Q: What does PET-OMat-S (machine-learned potential) give for RuCo3Si8 (Cmmm, No. 65)?
A: The G_Hill is 56.86 GPa and the isotropic Young's modulus in the Voigt–Reuss–Hill (VRH) scheme is 153.2 GPa.

Task: estimate the SevenNet-0 (machine-learned potential) result for MgMn3S4 (P-4m2, No. 115).
Answer: G_Hill 17.82 GPa, isotropic Young's modulus in the Voigt–Reuss–Hill (VRH) scheme 48.23 GPa, Γ-point frequency of the computational cell's topmost phonon branch 306.7 1/cm, Poisson's ratio (Voigt–Reuss–Hill average) 0.353, aggregate compressional wave velocity V_P 5.176 km s⁻¹ and transverse sound velocity v_t of the polycrystalline aggregate 2.465 km s⁻¹

Q: What does PET-OMat-S (machine-learned potential) give for GeSi5C5Sn (P3)?
A: The G_Hill is 128.9 GPa, the isotropic Young's modulus in the Voigt–Reuss–Hill (VRH) scheme is 304.3 GPa, the second-order elastic constant C11 is 359.4 GPa, the second-order elastic constant C12 is 75.58 GPa, the second-order elastic constant C13 is 38.24 GPa and the second-order elastic constant C33 is 403.7 GPa.

Q: What does SevenNet-l3i5 (machine-learned potential) give for HfGe2SiO8 (Pmmm, No. 47)?
A: The G_Hill is 116.6 GPa and the isotropic Young's modulus in the Voigt–Reuss–Hill (VRH) scheme is 297.6 GPa.

Q: What does MACE-MPA-0 (machine-learned potential) give for ZrRuNiSi2 (I-4m2, No. 119)?
A: The G_Hill is 83.29 GPa, the isotropic Young's modulus in the Voigt–Reuss–Hill (VRH) scheme is 218.9 GPa, the second-order elastic constant C11 is 273.4 GPa, the second-order elastic constant C12 is 128.9 GPa, the second-order elastic constant C13 is 164.1 GPa and the second-order elastic constant C33 is 323.6 GPa.

Q: What does PBE give for zinc-blende AlP?
A: The G_Hill is 47.13 GPa, the isotropic Young's modulus in the Voigt–Reuss–Hill (VRH) scheme is 118.8 GPa, the second-order elastic constant C11 is 125.7 GPa, the second-order elastic constant C12 is 61.30 GPa and the second-order elastic constant C44 is 60.84 GPa.

Q: What does MACE-MPA-0+D3(BJ) (machine-learned potential) give for ordered In0.5Ga0.5S (P3m1, No. 156)?
A: The G_Hill is 19.43 GPa, the isotropic Young's modulus in the Voigt–Reuss–Hill (VRH) scheme is 47.83 GPa, the second-order elastic constant C11 is 80.32 GPa, the second-order elastic constant C12 is 26.76 GPa, the second-order elastic constant C13 is 0.90 GPa and the second-order elastic constant C33 is 58.77 GPa.

Q: What does SevenNet-l3i5 (machine-learned potential) give for LiAg2Tl (I4/mmm, No. 139)?
A: The G_Hill is 11.80 GPa, the isotropic Young's modulus in the Voigt–Reuss–Hill (VRH) scheme is 32.97 GPa, the second-order elastic constant C11 is 62.71 GPa, the second-order elastic constant C12 is 46.00 GPa, the second-order elastic constant C13 is 48.71 GPa and the second-order elastic constant C33 is 66.71 GPa.

Task: estimate the MACE-MPA-0 (machine-learned potential) result for ordered Si0.5Sn0.5 (Imm2, No. 44).
Answer: G_Hill 18.18 GPa, isotropic Young's modulus in the Voigt–Reuss–Hill (VRH) scheme 49.20 GPa, Poisson's ratio (Voigt–Reuss–Hill average) 0.353, empirically estimated Vickers hardness 2.746 GPa, aggregate compressional wave velocity V_P 4.356 km s⁻¹ and transverse sound velocity v_t of the polycrystalline aggregate 2.077 km s⁻¹

Task: estimate the PBEsol result for Ga3PAs2 (Imm2, No. 44).
Answer: G_Hill 46.34 GPa and isotropic Young's modulus in the Voigt–Reuss–Hill (VRH) scheme 115.1 GPa

Task: estimate the MACE-MPA-0 (machine-learned potential) result for Ni3SnBi (P-6m2, No. 187).
Answer: G_Hill 42.58 GPa, isotropic Young's modulus in the Voigt–Reuss–Hill (VRH) scheme 112.7 GPa, second-order elastic constant C11 168.2 GPa, second-order elastic constant C12 98.54 GPa, second-order elastic constant C13 54.13 GPa and second-order elastic constant C33 207.5 GPa

Q: What does MACE-MPA-0 (machine-learned potential) give for CoPd2Mn (Cm, No. 8)?
A: The G_Hill is 53.49 GPa, the isotropic Young's modulus in the Voigt–Reuss–Hill (VRH) scheme is 142.0 GPa, the Poisson's ratio (Voigt–Reuss–Hill average) is 0.327, the aggregate compressional wave velocity V_P is 4.682 km s⁻¹, the transverse sound velocity v_t of the polycrystalline aggregate is 2.372 km s⁻¹ and the Debye temperature from elastic wave velocities is 326.4 K.